Calculated properties

r2SCAN meta-GGA predicts that ordered BeS₀.₅Se₀.₅ [P4̄m2, tetragonal] (-1.6% uniaxial strain along [110]) has a lattice parameter along the a axis of 3.531 angstrom, a cell parameter along the c axis of 5.041 angstrom, a density ρ of 3.411 g/cc, a mean nearest-neighbour distance of 2.150 angstrom, a minimum first-shell distance around Be of 2.131 angstrom and a d_max from Be to its first coordination shell of 2.209 angstrom.
PET-MAD-S 1.6 (machine-learned potential) gives Cd2SeTe [R-3m] a formation enthalpy of -0.52 eV atom⁻¹.
GW (G0W0@r2SCAN) predicts that MgGaAlSeSTe₂ [P1, triclinic] has a calculated lowest direct bandgap of 3.322 eV.
DFT (PBEsol) gives SrCo₂CuO₄ [P4/mmm, tetragonal] a DOS within ~0.4 eV of EF of 0.800 states/eV per atom, a degree of spin polarisation around EF of -65.26 %, a highest zone-center phonon frequency of the computed cell of 581.9 cm^-1 and a maximum atom-resolved spin moment of 1.748 Bohr magnetons.
r2SCAN meta-GGA gives ordered Cd₀.₅Hg₀.₅BiAs [Pm, monoclinic] (remark: doubtful: this method may have relaxed the cell to another structure than the given one; without LO-TO splitting) a highest Γ-point phonon frequency of 170 cm^-1.
DFT-LDA predicts that Zn₂ScSn [P4/mmm, tetragonal] has a DOS within ~0.2 eV of EF of 0.287 states/eV per atom and a Fermi-surface average of vF of 8.143 10⁵ m/s.
DFT (PBEsol) predicts that InPS3 [Immm] has a V/N of 22.6 Å3/atom.
AM05 gives ordered Mg₀.₂Cd₀.₄Hg₀.₄Te [I4̄m2, tetragonal] a lowest optical phonon frequency at Γ (imaginary shown as negative) of 19.38 cm^-1.
r2SCAN+SOC gives LaYV₂O₈ [I4̄m2, tetragonal] (at 12 GPa) a calculated band-gap energy of 3.38 eV.
r2SCAN meta-GGA predicts that Mg₂LaTaSe₆ [R3̄, rhombohedral] has a lowest optical phonon frequency at Γ (imaginary shown as negative) of -38.38 cm^-1.
r2SCAN meta-GGA gives Ba₂Bi₂O₂S₃ [C2/m, monoclinic] (-2.25% biaxial strain in the (100) plane) a calculated lowest direct bandgap of 2.138 eV.
DFT (PBEsol) predicts that HfTiN₂S [I4mm, tetragonal] (-1% biaxial strain in the (001) plane) has a V/N of 17.8 Å3/atom.
HSE06 hybrid DFT gives BaSn2Te3 [P-3m1] (remark: doubtful: it includes the strain energy of another functional's geometry) a formation enthalpy of -0.81 eV atom⁻¹.
PET-OMat-S (machine-learned potential) predicts that TaPt3 [Fmmm] has a highest zone-center phonon frequency of the computed cell of 174.5 cm^-1.
HSE06 hybrid DFT gives Mg₂TiAl [F222, orthorhombic] a DOS within ~0.4 eV of EF of 0.432 states/eV per atom, a degree of spin polarisation around EF of -13.75 %, a highest zone-center phonon frequency of the computed cell of 297.1 cm^-1, a maximum atom-resolved spin moment of 2.002 Bohr magnetons and an E_mix (ref. Ti₃Al and Mg₃Al, both I4/mmm) of 84.80 meV per atom.
r2SCAN meta-GGA gives Ir₅Al₄Ge [P4/mmm, tetragonal] (remark: doubtful: the k-mesh, or the interpolation on it, may be too coarse; without LO-TO splitting) a highest Γ-point phonon frequency of 435 cm^-1.
r2SCAN meta-GGA predicts that ordered GaSe₀.₇₅S₁.₂₅ [P1, triclinic] (-2.4% biaxial strain in the (001) plane) has a d_max from Ga to its first coordination shell of 2.461 angstrom.
optB88-vdW+U predicts that AgZnInS₃ [Cm, monoclinic] has a calculated lowest direct bandgap of 0.500 eV.
r2SCAN meta-GGA predicts that KAgO2 [C2/c] has a minimum first-shell distance around K of 2.697 angstrom and a d_max from K to its first coordination shell of 2.930 angstrom.
PET-OMAD-S (machine-learned potential) predicts that NbInGa [Cmcm, orthorhombic] has a lowest optical phonon frequency at Γ (imaginary shown as negative) of 73.80 cm^-1.
SevenNet-l3i5 (machine-learned potential) gives GaAlB2P4 [Amm2] (on the lattice of GaAlB2As4) a lowest optical phonon frequency at Γ (imaginary shown as negative) of 108.3 cm^-1.
SevenNet-0 (machine-learned potential) predicts that Y₂SeOF₂ [P4mm, tetragonal] (remark: doubtful: the cell and its end members may not have kept one structure) has an E_mix (ref. YOF and YSeF, both P4/nmm) of 213.5 meV per atom.
DD-RSH-CAM predicts that In2LuAlS6 [R3] (on the lattice of Y2LuAlS6) has a calculated lowest direct bandgap of 2.462 eV.
DFT (PBEsol) gives TiGaAl₂ [I4/mmm, tetragonal] a V/N of 15.5 Å3/atom.